First-principles data

AgBiLi2Se3 in Cc by a fit to the RPA's screening (on r2SCAN's bands) -> inverse range of the screening 1.18 Å⁻¹
AlF4Na in Pnc2 by HSE06 hybrid DFT -> theoretical least direct gap 9.29 eV
YThS4Br in Pmm2 by rev-vdW-DF2 -> formation energy -1.8 eV per atom
half-Heusler LuNiBi in F-43m by r2SCAN+rVV10 -> density 11.64 g/cm³, energy above competing phases -90 meV/atom, cohesive energy 4.72 eV/atom
BiSe3Ta2Te in R3m by r2SCAN+rVV10 -> magnetic moment 0.0 μB per atom
K3O14Ta3V2 in P31m by r2SCAN meta-GGA -> electronic permittivity by r2SCAN 4.32
GePbS3 in Cc by r2SCAN+rVV10 -> static dielectric constant 14
LiTc2B2 in P4/mbm by DFT (PBEsol) -> volume 10 Å³ per atom
Br6Rb2Zr in Fm-3m by r2SCAN+rVV10 -> formation energy -1.9 eV per atom
Ga2Hg2K in I4/mmm by DFT (PBE) -> magnetic moment 0.0 μB per atom
BLiO4Zn2 in Pmn2_1 by DD-r2SCANH with spin-orbit coupling -> theoretical band gap 6.4 eV
CaN2Pd2Sr in Pmmm by r2SCAN+rVV10 -> density 5.90 g/cm³, energy above competing phases 101 meV/atom, cohesive energy 4.39 eV/atom, states at Fermi level 0.48 per eV per atom
BaIn2Mg3 in P6/mmm by DFT (PBEsol) -> density 4.37 g/cm³, states at Fermi level 0.53 per eV per atom
Sr2La2Sb3 in I213 by r2SCAN meta-GGA -> density 5.65 g/cm³, cohesive energy 4.05 eV/atom, states at Fermi level 0.579 per eV per atom
Mn2SnS3 in P-3m1 by HSE06 hybrid DFT -> theoretical least direct gap 2.22 eV
CuRa2Se in P3m1 by r2SCAN meta-GGA -> volume 40 Å³ per atom
Y2CI2 in R-3m by r2SCAN+D4, averaged at 300 K -> mean hole mass 0.79 mₑ
RuSiTi in Pnma by r2SCAN+rVV10 -> magnetic moment 0.0 μB per atom
RbRh2P2 in I4/mmm by r2SCAN+rVV10, from the optical spectrum -> plasma energy of the free electrons 3.48 eV
Zn3WO6 in R3 by HSE06 hybrid DFT -> volume 11 Å³ per atom
Hf5Si3 in P63/mcm by r2SCAN meta-GGA -> density 11.05 g/cm³, energy above competing phases 38 meV/atom, cohesive energy 6.51 eV/atom, states at Fermi level 0.36 per eV per atom; vs experiment: density = 10.8 g/cm³ (D8_8 hexagonal, calculated from lattice constants)
Ag3CuDyMg5 in P4mm by r2SCAN meta-GGA -> formation energy -0.2 eV per atom
KNaNb2N4 in I-4, temperature: 300, bands: hse06, carriers: holes, doping: 19 by AMSET (r2SCAN's bands fitted to HSE06's, with spin-orbit coupling) -> Seebeck coefficient with 10¹⁹ holes per cm³ at 300 K by AMSET 385 μV/K, peak power factor with holes at 300 K by AMSET 15.5 μW/(cm K²), peak figure of merit with holes at 300 K for an assumed lattice 0.32
GeH2·NH3·H2O in P21 by G0W0@r2SCAN, before the exciton -> theoretical band gap by G0W0, before the exciton 4.93 eV